{"formula": "Zn₂La", "sg": "Fd3̄m", "case": "neutral Zn vacancy, 24-atom cell", "xc": "GGA-PBEsol", "density of states within about 0.4 eV of the Fermi energy [states/eV per atom]": 0.690}
{"formula": "GaAlSb2", "sg": "R3m", "case": "Si substituting for Ga, 1 in 7", "xc": "GGA-PBE", "remark": "doubtful", "substitutional energy [eV]": 1.3}
{"formula": "WMoTe₄", "sg": "P6̄m2", "case": "neutral Te vacancy (next to 3 Mo), 24-atom cell, from the pure elements", "xc": "MACE-MPA-0 (machine-learned potential)", "remark": "doubtful: it includes the strain energy of another functional's geometry", "energy of formation [eV]": 2.2}
{"formula": "HfVO₄", "sg": "Pmc2₁", "xc": "GGA-PBEsol", "density of states within about 0.4 eV of the Fermi energy [states/eV per atom]": 0.229, "electron spin polarization in an energy window around EF [%]": 76.47, "highest spin moment of any atom [Bohr magnetons]": 1.002}